Simulation summary

Sc4Zn3Ga (No. 166) by r2SCAN => density of states within about 0.2 eV of the Fermi level 0.711 states/eV per atom
CaPd2PSb (No. 107) by rev-vdW-DF2 => density of states within about 0.2 eV of the Fermi level 0.378 states/eV per atom
ScHf4Ti (No. 38), +2.4% isotropic strain within the (100) plane by MS2 => density of states within about 0.2 eV of the Fermi level 0.695 states/eV per atom, energy relative to the unstrained cell 14.23 meV/atom, mean in-plane stress, positive in tension 4.511 GPa
MnPd5P (No. 123), at the lattice parameters of MnNi5P by AM05 => density of states within about 0.2 eV of the Fermi level 0.231 states/eV per atom, spin polarisation near the Fermi level 64.73 %, largest spin moment on one atom 3.454 μB